bare NiSi(010), in the setting Pnma, whose b is the shortest axis, surface Si atom (bonded to 4 Ni and Si, and to N of the adsorbate; 0.1 Å above the adsorbate-free surface's top heavy atom; one of 3 alike) beside reacted Sn(NMe2)4 (split into C6H18N3Sn (on Ni and Si) and C2H6N (on Si)), coverage 0.44 per nm²
functional: r²SCAN on r²SCAN+rVV10 geometries
remark: the thin slab distorts; the surface is metastable, as it has a lower form; other products may be lower
Bader charge of Si (ground state): 0.81 e
Bader charge of Si (with the core hole, counting its charge): 0.06 e
range of the initial-state Si 2p3/2 shifts over the like atoms (highest less lowest): 0.08 eV

NbAl3 (niobium trialuminide) (I4/mmm, #139), substitutional germanium impurity at the niobium site (Ge_Nb)
functional: r2SCAN
Bader charge of Ge: -1.48 e
magnetic moment of Ge: 0 μB
relaxation volume: 6.9 Å³
shortest Ge-Al distance: 2.69 Å

reactant-side complex (gas-phase protolysis, SiBr2(OH)2 + H2O → SiBr(OH)3 + HBr), S = 0
functional: PBE0-D3(BJ)//ωB97X-D3(BJ)
remark: not checked against measurements
enthalpy at 298 K relative to the separated reactants: -31.6 kJ/mol

rhodium (100) surface, bare before adsorption, with 0.9 × 10¹⁴ Cl atoms/cm² adsorbed, cell area 1.15 nm²
functional: r²SCAN+rVV10
remark: from a provisional projection; its electronic state is in doubt
mean ICOHP of the intact back bonds to Rh before the modification (surface Rh bonded to 1 Cl of the added atoms): -1.33 eV
mean ICOHP of the intact back bonds to Rh after the modification (surface Rh bonded to 1 Cl of the added atoms): -1.23 eV

niobium (110) surface, bare before adsorption, with 4.3 × 10¹⁴ Br atoms/cm² adsorbed, cell area 0.92 nm²
functional: rev-vdW-DF2//r²SCAN+rVV10
remark: r2SCAN+rVV10 missed its lab check on level shifts
work function: 4.29 eV
change in work function from the unmodified surface: -0.43 eV

fluorinated wurtzite ZnO(10-10), with 11.9 F per nm², surface Zn atom (bonded to O and 2 F, and to O of the adsorbate; 0.9 Å below the adsorbate-free surface's top heavy atom) beside intact adsorbed EtOH, coverage 0.75 per nm²
functional: HSE06 ΔSCF on r²SCAN+rVV10 geometries
remark: its lab check passed, but had no case like this; the surface is metastable, as it has a lower form
core-level Zn 2p3/2 binding-energy shift (relative to the substrate's own line): -0.08 eV

non-crystalline Ga2O3, Ga atom (bonded to 5 O; 3.61 Å from the defect) at an O vacancy holding one H (charge +1; as H on metal; the missing O was bonded to 3 Ga; nearest metals Ga at 1.8 Å, Ga at 2.2 Å, Ga at 2.3 Å, Ga at 3.1 Å and Ga at 3.6 Å)
functional: LAK on r²SCAN geometries
remark: such values missed their lab check; a learned potential made the glass; the sign means little, as η is near 1
quadrupole coupling C_Q of ⁷¹Ga: -6.0 MHz

amorphous Ga-Zn oxide (Ga:Zn = 5:1), O atom (bonded to 2 Ga and 1 Zn; 2.82 Å from the defect) at an O vacancy holding two H (charge 0; as two H on metals; the missing O was bonded to 3 Ga; nearest metals Ga at 1.9 Å, Ga at 2.1 Å, Ga at 2.6 Å, Ga at 3.0 Å and Ga at 3.4 Å)
functional: LAK on r²SCAN geometries
remark: such values missed their lab check; a learned potential made the glass; the sign means little, as η is near 1
quadrupole coupling C_Q of ¹⁷O: 5.03 MHz

Si(100)-(2×1):Cl with one Cl on each dimer atom, etch step (*Si)2(*SiCl)SiCl + Cl(g) → (*Si)(*SiCl)SiCl2 + *Si (Cl• breaking the Si-Si back bond; doped with P; P in place of a subsurface Si, two bonds from the site), cell area 1.18 nm²
functional: rev-vdW-DF2//r²SCAN+rVV10
remark: not checked against measurements; the radical is already chemically bound; without the halogen atom's spin-orbit coupling
adsorption energy before reaction (negative if bound): -2.64 eV

aqueous cleavage of the Zn-O bond of Zn(OH)(H2O)2-OSn(OH)3 (a cluster model of an oxide of In, Ga, Zn or Sn, such as IGZO or ITO) by HF with H3O⁺, 3 more waters included explicitly, 1 mol dm⁻³ etchant with its components already associated, metal first takes up the new ligand
functional: ωB97M-V/SMD//B3LYP-D4
remark: this method missed its lab check; the metal has fewer neighbors than in many solids, so may react far more easily than its film; the metal may hold too few waters; ωB97M-V's barriers on metals are below measured ones; forms with a further bridge, which can be much lower, were left out
gas-phase electronic part of the Gibbs energy barrier at 25 °C: 59.0 kJ/mol
continuum solvation part of the Gibbs energy barrier at 25 °C: -6.5 kJ/mol
zero-point part of the Gibbs energy barrier at 25 °C: -7.8 kJ/mol
thermal enthalpy part of the Gibbs energy barrier at 25 °C: -2.2 kJ/mol
entropic (-TΔS) part of the Gibbs energy barrier at 25 °C: 2.9 kJ/mol

amorphous 2:1:2 indium-gallium-zinc oxide, In atom (bonded to 5 O; 3.30 Å from the defect) at an O vacancy holding one H (charge +1; as H on metal; the missing O was bonded to 1 In, 1 Ga and 1 Zn; nearest metals Ga at 1.7 Å, In at 2.3 Å, Zn at 2.4 Å, In at 3.3 Å and Zn at 3.3 Å)
functional: HSE06 on r²SCAN geometries
remark: such values missed their lab check, which had only other elements; a learned potential made the glass
quadrupole coupling C_Q of ¹¹⁵In: -131 MHz

alpha-alumina (R-3c, #167), tantalum interstitial (Ta_i), charge 0, spin 1/2, about C1 symmetry, nucleus: Al with 5 O at 1.78 to 2.06 Å, 2.31 Å from the atom with the most spin
functional: PBEsol on HSE06 geometries
remark: the isotropic part lacks core polarization
isotropic ²⁷Al hyperfine coupling a: -19.2 MHz
axial ²⁷Al hyperfine coupling b (A∥ = a + 2b): 0.84 MHz

Mn-doped Σ13 (510)[001] symmetric tilt grain boundary of bcc Mo, replacing Mo, 3.95 solute atoms per nm²
functional: PBEsol + Landauer transport
remark: the same calculation in r2SCAN missed its lab check on pure metals' clean boundaries; the functionals differ widely on the added resistance; what a magnetic solute adds depends strongly on the functional; the functionals differ on the solute's moment; may not be converged; its magnetic state is unsure
specific resistance added to the clean boundary's: 0.067 fΩ m²
specific resistance: 0.627 fΩ m²
mean electron reflection probability: 44.4 %
Landauer conductance per area: 0.7076 ×10¹⁵ S/m²

polar orthorhombic (Pca21) Hf0.5Zr0.5O2 with Ce on 12.5% of the cation sites, clamped to the polar phase's (111) plane at +2% biaxial strain, in its own lowest orientation, one quasi-random Hf14Zr14Ce4O64 cell
functional: r2SCAN
remark: not checked against measurements
shortest edge of the pseudocubic cell: 5.150 Å
middle edge of the pseudocubic cell: 5.172 Å
longest edge of the pseudocubic cell: 5.351 Å

hydroxylated (101) surface of α-cristobalite SiO2, 4.9 OH nm⁻², all single silanols, reaction O-Co(acac)2* + H2O → O-Co(OH)(acac)* + Hacac (co-reactant's ligand exchange; following O-H* + Co(acac)3 → O-Co(acac)2* + Hacac; the grafted Co is bonded to one O and one OH of the surface), surface supercell of 1.63 nm²
functional: r²SCAN+rVV10
Co-O distance at the transition state (a bond that the reaction forms): 1.91 Å
H-O distance at the transition state (a bond that the reaction forms, shorter of two): 0.98 Å
H-O distance at the transition state (a bond that the reaction forms, longer of two): 1.04 Å
O-H distance at the transition state (a bond that the reaction breaks, shorter of two): 1.47 Å
O-H distance at the transition state (a bond that the reaction breaks, longer of two): 2.05 Å
Co-O distance at the transition state (a bond that the reaction breaks, shorter of two): 1.89 Å

amorphous In-Ga-Zn oxide (In:Ga:Zn = 10:1:1), O atom (of a hydroxyl; neighbours In at 2.25 Å (which has 6 O), In at 2.27 Å (6 O), In at 2.28 Å (6 O); H at 0.983 Å; 0.98 Å from the defect) at interstitial H (charge +1; as a hydroxyl; nearest metals In at 2.8 Å, In at 2.9 Å, In at 2.9 Å, In at 3.0 Å and In at 3.0 Å)
functional: r²SCAN with half a core hole
remark: such values missed their lab check; a learned potential made the glass; includes a lasting rearrangement of the glass
shift of the onset of the O K-edge absorption (relative to the same atom without the defect): 1.72 eV
shift of the centroid of the O K-edge absorption (relative to the same atom without the defect): 1.62 eV